{"formula": "OH-terminated amorphous SiO2 (4.1 OH nm⁻²)", "case": "reaction (O)2SiH(NMe2)* + H2O → (O)2SiH(OH)* + HNMe2 (co-reactant's ligand exchange; following O-H* + SiH(NMe2)3 → O-SiH(NMe2)2* + HNMe2 and then O-H* + O-SiH(NMe2)2* → (O)2SiH(NMe2)* + HNMe2; the grafted Si is bonded to two O of the surface), in-plane supercell area of 1.45 nm²", "xc": "transition-state theory on r²SCAN+rVV10", "remark": "this method missed its lab check on barriers; one patch of a glass that a learned potential made", "log10 of the gas-surface reaction rate per available site (s⁻¹) at a reactant partial pressure of 1 Torr and 100 °C": -0.2, "log10 of the gas-surface reaction rate per available site (s⁻¹) at a reactant partial pressure of 1 Torr and 200 °C": 0.1, "log10 of the gas-surface reaction rate per available site (s⁻¹) at a reactant partial pressure of 1 Torr and 300 °C": 0.3, "log10 of the gas-surface reaction rate per available site (s⁻¹) at a reactant partial pressure of 1 Torr and 400 °C": 0.5, "decadic logarithm of the unimolecular rate constant (s⁻¹) for reaction of the adsorbed complex at 100 °C": 3.6, "decadic logarithm of the unimolecular rate constant (s⁻¹) for reaction of the adsorbed complex at 200 °C": 5.3}